Compound; Space group; Case; Theory; Remark; Result
Al₆NP₃As₂; No. 6; -; r2SCAN; -; directionally averaged hole effective mass (harmonic mean) 0.457 m_e
TiLiNaF₆; No. 149; -; WC; doubtful; directionally averaged hole effective mass (harmonic mean) 2.516 m_e
HgMg₅S₄Se₂; No. 156; -4.5% (112̄0) biaxial strain; PBEsol; -; "directionally averaged hole effective mass (harmonic mean) 0.506 m_e; median of the optical transition energies 5.993 eV; total energy per atom referenced to zero strain 17.27 meV atom⁻¹; average in-plane normal stress (+ tensile, − compressive) -2.164 GPa"
GdOH; No. 166; -1.5% (0001) biaxial strain; PBEsol+SOC; -; "directionally averaged hole effective mass (harmonic mean) 0.812 m_e; maximum atom-resolved spin moment 6.733 Bohr magnetons; maximum absolute site-resolved orbital moment m_orb 0.018 Bohr magnetons"
silver indium selenide (AgInSe₂); No. 84; uniaxial strain ε = +0.5% along [100]; PBEsol; doubtful; directionally averaged hole effective mass (harmonic mean) 0.748 m_e
Al₄GaAs₂Sb₃; No. 119; -1% (001) biaxial strain; PBEsol; -; "directionally averaged hole effective mass (harmonic mean) 0.165 m_e; total energy per atom referenced to zero strain 1.534 meV atom⁻¹; average in-plane normal stress (+ tensile, − compressive) -0.915 GPa"
corundum-type In2O3; R-3c; +6.75% shear strain between [1-100] and [11-20]; r2SCAN+D4; doubtful; directionally averaged hole effective mass (harmonic mean) 1.381 m_e
Y2S2Se; Immm; on the lattice of Bi2S2Se; PBEsol; doubtful; directionally averaged hole effective mass (harmonic mean) 0.428 m_e
SiGe; P-6m2; -1.5% biaxial strain in the (10-10) plane; GLLB-SC; -; directionally averaged hole effective mass (harmonic mean) 0.207 m_e
orthorhombic MgSiN2; Pna21; at 6 GPa; WC; -; directionally averaged hole effective mass (harmonic mean) 1.393 m_e
ZnMg₄Te₅; No. 160; -; PBEsol; -; "directionally averaged hole effective mass (harmonic mean) 0.354 m_e; G_Hill 13.09 GPa; VRH-averaged elastic modulus E 35.27 GPa; C11 59.09 GPa; C12 28.88 GPa"
HfGeSi₂O₈; No. 6; -; mTASK; -; directionally averaged hole effective mass (harmonic mean) 1.580 m_e
CHN₅O₃; No. 9; uniaxial strain ε = -1.6% along [001]; r2SCAN+rVV10; -; directionally averaged hole effective mass (harmonic mean) 4.127 m_e
Ga₂Li₂SiS₆; No. 9; -; r2SCAN+SOC; -; directionally averaged hole effective mass (harmonic mean) 0.952 m_e
PbWO₄; No. 198; -; PBEsol; -; directionally averaged hole effective mass (harmonic mean) 4.280 m_e
Cs₃SO₄F; No. 140; -; r2SCAN; doubtful; directionally averaged hole effective mass (harmonic mean) 5.097 m_e
MgZn3O4; Pmc21; -; r2SCAN+D4; -; directionally averaged hole effective mass (harmonic mean) 0.880 m_e
Mg₂TlCsSb₂; No. 164; -; r2SCAN; -; directionally averaged hole effective mass (harmonic mean) 0.512 m_e
Zn₅MgSiO₈; No. 71; -; r2SCAN; -; "directionally averaged hole effective mass (harmonic mean) 0.880 m_e; median of the optical transition energies 10.45 eV"
GeSi₅; No. 13; -; LDA; -; directionally averaged hole effective mass (harmonic mean) 0.202 m_e
CrZn₂O₄; No. 15; lattice parameters set to Zn₂WO₄ values; r2SCAN; -; "directionally averaged hole effective mass (harmonic mean) 2.989 m_e; maximum atom-resolved spin moment 1.840 Bohr magnetons"
Mg₂CaBN₃; No. 139; -; vdW-DF2; -; directionally averaged hole effective mass (harmonic mean) 1.009 m_e
Na2LiCu3C6; R32; -; PBEsol; doubtful; directionally averaged hole effective mass (harmonic mean) 1.359 m_e
rubidium calcium chloride (RbCaCl₃); No. 127; -; r2SCAN; doubtful; directionally averaged hole effective mass (harmonic mean) 1.782 m_e